Simulation summary

compound, space group, functional, result
LiO3U, "R-3c, #167", PBEsol, net magnetization 0.20 μ_B/atom
K3GaH2F4, C2/m, r²SCAN+rVV10, average electron effective mass 1.16 m_0